Simulation summary

Q: What does r2SCAN meta-GGA give for Nb$_5$N$_2$ (P2$_1$)?
A: The D$_{calc}$ is 8.24 g/cm³, the formation energy ΔE$_{cp}$ relative to the most competing phases is 39 meV/atom, the cohesive energy (E$_{coh}$) is 6.83 eV atom⁻¹ and the N(E$_F$) is 0.55 per eV per atom.

Task: estimate the r2SCAN+rVV10 result for PtMgSc$_3$P$_5$ (P3m1).
Answer: D$_{calc}$ 4.70 g/cm³, formation energy ΔE$_{cp}$ relative to the most competing phases 106 meV/atom, cohesive energy (E$_{coh}$) 5.08 eV atom⁻¹ and N(E$_F$) 0.18 per eV per atom

Q: What does DFT (PBEsol) give for LaFeZn2Ga4 (P-4m2)?
A: The shear modulus of elasticity is 39 GPa and the E-modulus is 102 GPa.

Q: What does G0W0 with the Bethe-Salpeter equation (from r2SCAN) give for olivine-type Mg$_2$GeS$_4$?
A: The lowest direct exciton energy (G0W0+BSE) is 3.98 eV and the calculated E$_b$ of the optical-gap exciton is 0.39 eV.

Task: estimate the r2SCAN meta-GGA result for VBaC (P4$_2$/mmc).
Answer: D$_{calc}$ 4.62 g/cm³, formation energy ΔE$_{cp}$ relative to the most competing phases 842 meV/atom, cohesive energy (E$_{coh}$) 4.35 eV atom⁻¹ and N(E$_F$) 0.11 per eV per atom

Q: What does r2SCAN meta-GGA give for rock-salt BaS (Fm-3m)?
A: The magnetic moment per atom is 0.00 μB/atom.

Q: What does r2SCAN meta-GGA give for the (11-21) surface of PbGe2O6 (P321)?
A: The surface energy per unit area is 1.17 J/m2.

Q: What does HSE06 hybrid DFT give for MnF3 (C2/c)?
A: The calculated band gap is 2.35 eV.

Q: What does r2SCAN meta-GGA give for WY$_2$N$_4$ (Fd$\bar{3}$m)?
A: The E$_{form}$ is -1.29 eV atom⁻¹.

Task: estimate the r2SCAN+DMFT at 600 K with a fixed double counting result for Ni$_5$Sr (P6/mmm) (double counting: fixed, kelvin: 600).
Answer: magnetic-ion contribution to the states at the poorer edge of the DMFT gap (0 if there is no gap or a wide band sets it) 0.00 %

Task: estimate the r2SCAN meta-GGA result for AlFe$_4$NbTa$_2$ (P4/mmm).
Answer: magnetic moment per atom 0.00 μB/atom

Q: What does r2SCAN+rVV10 give for Be$_2$Mg$_2$ON$_2$ (R$\bar{3}$m)?
A: The magnetic moment per atom is 0.00 μB/atom.